Calculated properties

HSE06 run on 4H-SiC [P63mc], Cl on C's site next to interstitial F, on the hexagonal site of C, net spin 0 μB at charge 0 and 1 μB at charge -1, in a metastable form at charge 0 (remark: a lower electronic state was found; such energies were too low in their lab check) finished: vertical photoionization energy (electron release from charge -1) = 0.76 eV, vertical emission energy if radiative (hole capture at charge -1) = 2.38 eV
HSE06 run on sapphire (Al2O3), substitutional C on the O site, net spin 1 μB at charge -1 and 0 μB at charge -2, in a metastable form at charge -2 finished: mass-weighted displacement ΔQ between the charge states (-1/-2) = 1.28 amu^½ Å, largest displacement of an atom between the charge states (-1/-2) = 0.10 Å
ωB97M-V//ωB97X-D3(BJ) run on the gas-phase protolysis Al(C2H5)F2 + HF → AlF3 + C2H6 finished: Eckart tunneling factor at the highest transition state (100 °C) = 1, Eckart tunneling factor at the highest transition state (200 °C) = 1, Eckart tunneling factor at the highest transition state (300 °C) = 1, Eckart tunneling factor at the highest transition state (400 °C) = 1
r2SCAN+rVV10 run on α-cristobalite SiO2(101) with 4.9 single silanols per nm², O atom (in C2H6GaO3; bonded to C and O) of the adsorbed product of the step O-GaMe2* + O3 → O-GaMe(OOOMe)* (earlier: GaMe3 binds at O-H and loses Me as CH4), coverage 0.61 per nm² (remark: the product may have lower forms) finished: bond length O-C = 1.42 Å, bond length O-O = 1.43 Å, height above the adsorbate-free surface's top heavy atom = 1.8 Å
r2SCAN on r2SCAN+rVV10 geometries run on GaAs(110) (clean surface), O atom (in OH; bonded to H, and to Ga of the surface) of the adsorbed product of the step H2O → OH* + H* (H2O dissociates at a bond to H), coverage 0.74 per nm² (remark: the product may have lower forms) finished: Bader charge of O (ground state) = -1.23 e, Bader charge of O (with the core hole, counting its charge) = -0.81 e, adsorbate's gain of Bader electrons with the core hole (which overstates the charge transfer) = 0.34
HSE06 on r2SCAN+rVV10 geometries run on wurtzite GaN with Li on 4.17% of the cation sites and Si on 8.33% of the cation sites, stress-free, one quasi-random Ga42Si4Li2N48 cell, uniform polarization reversal through the layered hexagonal structure (remark: not checked against measurements) finished: switching barrier = 468.6 meV per formula unit
r²SCAN run on NbB2 [P6/mmm], Mg in an interstitial position (remark: not checked against measurements; the ideal crystal is unstable in this method; it pushes an atom of B off its site) finished: solution energy (against bulk Mg) = 9.59 eV
binary-encounter-Bethe (BEB) theory on G0W0 levels//ωB97X-D3(BJ) run on gaseous IO, name: iodine monoxide (remark: not checked against measurements) finished: electron energy at the peak of the ionization cross section = 70 eV
r2SCAN+rVV10 on rescaled rev-vdW-DF2 geometries run on substitutional Ir at a top-layer Si site of Co/Si-terminated CoSi(100) (remark: the same calculation in rev-vdW-DF2 missed its lab check on pure metals; the slab may have a lower magnetic state) finished: segregation energy (from the like site 4.4 Å deep, negative if this site is favored) = -0.61 eV
RPBE on rescaled r2SCAN geometries run on Ir [Fm-3m], cleavage through a sheet of Mo on Ir sites in the (111) plane, 3.91 Mo per nm² or 1 per 4 primitive cells of the plane, neutral cell, cut between atomic planes 2.22 Å apart (remark: the same calculation in r2SCAN missed its lab check) finished: change in the relaxed work of separation per Mo atom (its segregation energy from the crystal to the new surface, negative if it embrittles) = 0.41 eV, relative change in the relaxed work of separation (from the pure crystal's) = 6.0 %
HSE06 run on Si-doped wurtzite Zn0.67Mg0.33O with Si on 4.17% of cation sites and charge-compensating vacancies on 4.17% of cation sites, stress-free, one quasi-random Zn28Mg16Si2O48 cell (remark: the same calculation in r2SCAN+rVV10 missed its lab check) finished: optical permittivity perpendicular to c = 3.22, optical permittivity along c = 3.27
rev-vdW-DF2 run on reaction ZrCp2* + H* → Zr(Cp)* + CpH* on Al-terminated D023-ZrAl3(110) (remark: this method puts whole depositions too far uphill) finished: reaction energy (each species adsorbed separately) = -0.22 eV